Computed values

According to r²SCAN+rVV10, Hf3TaPd2 (P4mm) has a calculated band-gap energy of 0.00 eV.
According to r2SCAN meta-GGA, paramontroseite vanadium dioxide (applied [001]–[100] shear of +1.8%) has a calculated band-gap energy of 0.00 eV. Experimentally, unstrained VO2 (P21/c) has a band gap of 0.6 eV (298 K).
According to AM05, Sr2BiCl (strontium bismuth chloride) (R-3m, No. 166) has a calculated band-gap energy of 0.76 eV.
According to WC, Sr2CAs2ClBr (Cm, No. 8) (-1% [010] uniaxial strain) has a calculated band-gap energy of 1.05 eV.
According to optB88-vdW, KInO2 (R-3m) (on the lattice of KLuO2) has a calculated band-gap energy of 1.99 eV.
According to HSE06 hybrid DFT, Y4PNS2 (P2/m, No. 10) has a calculated band-gap energy of 0.00 eV.
At the TM level, BaAg2Sn2 (I4/mmm) (-1.5% biaxial strain in the (100) plane) shows a calculated band-gap energy of 0.00 eV.
According to r2SCAN meta-GGA, La2NiGe3 (lanthanum nickel germanide) (Pmm2, No. 25) has a calculated band-gap energy of 0.00 eV. Measurements on La2NiGe3 (AlB2-derived hexagonal, P6/mmm) find a band gap of 0 eV (a metal, no gap).
At the rVV10 level, sulfur (Cmme, No. 67) (at 0.5 gigapascals) shows a calculated band-gap energy of 0.61 eV. Measurements on S (orthorhombic, Fddd) at ambient pressure find a band gap of 2.6 eV.
At the HSE06 hybrid DFT level, RbMg4P2Sb (P4/mmm, No. 123) (lattice parameters set to RbMg4P2As values) shows a calculated band-gap energy of 1.43 eV.
At the DD-RSH-CAM level, bcc TeF6 (Im-3m) shows a calculated band-gap energy of 13.34 eV.
According to HSE06 hybrid DFT, W2Au3Zn intermetallic (P4/mmm, No. 123) has a calculated band-gap energy of 0.00 eV.
At the DFT (PBEsol) level, aluminum niobate (Cmmm, No. 65) shows a calculated band-gap energy of 1.45 eV.
According to HSE06 hybrid DFT, Cd3ZnSe3Te (Pm, No. 6) ((010)-plane biaxial strain: -2.4%) has a calculated band-gap energy of 1.65 eV.
According to TPSS, Mg6InSn intermetallic (P4/mmm, No. 123) has a calculated band-gap energy of 0.00 eV.
At the B3PW91 level, LaBrI2 (Cmcm, No. 63) ((010)-plane biaxial strain: +3%) shows a calculated band-gap energy of 3.90 eV.
According to HSE06 hybrid DFT, Al3As2Sb (Imm2, No. 44) ((010)-plane biaxial strain: +1.5%) has a calculated band-gap energy of 1.81 eV.
At the HSE06 hybrid DFT level, InAlP2 (indium aluminum phosphide) (I-42d, No. 122) ((001)-plane biaxial strain: -3%) shows a calculated band-gap energy of 2.27 eV. In the lab, Al0.5In0.5P (alloy, F-43m) shows a smallest direct gap of 2.61 eV (film, 6e+17 carriers per cm³, p-type cladding layer in laser structure, photoreflectance).
At the r²SCAN50 level, CsGaSe2 (cesium gallium selenide) (C2/c, No. 15) (at 1 gigapascals) shows a calculated band-gap energy of 6.02 eV.
According to LAK, LaIr2Zn2B (lanthanum iridium zinc boride) (P4/mmm, No. 123) has a calculated band-gap energy of 0.00 eV.
According to HSE06 hybrid DFT, Ba2LaNbO6 (barium lanthanum niobium oxide) (R-3, No. 148) ((0001)-plane biaxial strain: -0.8%) has a calculated band-gap energy of 4.70 eV.
According to r2SCAN meta-GGA, InGaSSe2 (Cc, No. 9) ((010)-plane biaxial strain: -0.5%) has a calculated band-gap energy of 1.51 eV.
According to HSE06@PBE, InBN2 (P-4m2) has a calculated band-gap energy of 1.96 eV.
At the HSE06 hybrid DFT level, titanium monosulfide (P63/mmc, No. 194) (-3.6% [1-100] uniaxial strain) shows a calculated band-gap energy of 0.00 eV.